## cubic W2MoNi (Fm-3m)
EAM (force field) results
polycrystalline longitudinal sound velocity: 5.376 km/s
S-wave velocity of the polycrystalline material: 2.795 km/s
θ_D^el: 377.8 K

## Sr6N2BiP (Fm-3m)
PET-OMAD-S+D3(BJ) (machine-learned potential) results
polycrystalline longitudinal sound velocity: 4.687 km/s
S-wave velocity of the polycrystalline material: 3.026 km/s
θ_D^el: 337.1 K

## τ-manganese aluminum (P4/mmm)
DFT-PBEsol results
polycrystalline longitudinal sound velocity: 7.045 km/s
S-wave velocity of the polycrystalline material: 4.084 km/s
θ_D^el: 577.4 K

## cubic MoCr4Al (F-43m)
PET-OMat-S (machine-learned potential) results
polycrystalline longitudinal sound velocity: 6.975 km/s
S-wave velocity of the polycrystalline material: 3.587 km/s
θ_D^el: 509.9 K

## cubic NaPrRuH6 (F-43m)
SevenNet-0 (machine-learned potential) results
polycrystalline longitudinal sound velocity: 4.212 km/s
S-wave velocity of the polycrystalline material: 2.152 km/s
θ_D^el: 327.3 K

## cubic Nb4GaO8 (F-43m)
MACE-MPA-0 (machine-learned potential) results
polycrystalline longitudinal sound velocity: 6.484 km/s
S-wave velocity of the polycrystalline material: 3.151 km/s
θ_D^el: 455.6 K

## orthorhombic B4P3As (Amm2)
DFT (r2SCAN) results
polycrystalline longitudinal sound velocity: 10.28 km/s
S-wave velocity of the polycrystalline material: 6.741 km/s
θ_D^el: 956.7 K

## cubic WMnFeGa (F-43m)
MACE-MPA-0 (machine-learned potential) results
polycrystalline longitudinal sound velocity: 5.313 km/s
S-wave velocity of the polycrystalline material: 2.709 km/s
θ_D^el: 383.3 K

## cubic CsH (cesium hydride) (Fm-3m), cell parameters taken from RbH
PET-OMat-S (machine-learned potential) results
polycrystalline longitudinal sound velocity: 2.695 km/s
S-wave velocity of the polycrystalline material: 1.458 km/s
θ_D^el: 160.1 K

## L12 AgCu3 (Pm-3m), cell parameters taken from PdCu3
DFT-PBEsol results
polycrystalline longitudinal sound velocity: 5.131 km/s
S-wave velocity of the polycrystalline material: 2.433 km/s
θ_D^el: 354.0 K

## cubic LiVPtZn (F-43m), cell parameters taken from LiNbPtZn
PET-OMat-S (machine-learned potential) results
polycrystalline longitudinal sound velocity: 3.889 km/s
S-wave velocity of the polycrystalline material: 2.147 km/s
θ_D^el: 289.5 K

## cubic Nb6NiAu (Pm-3)
SevenNet-l3i5 (machine-learned potential) results
polycrystalline longitudinal sound velocity: 5.106 km/s
S-wave velocity of the polycrystalline material: 2.202 km/s
θ_D^el: 285.7 K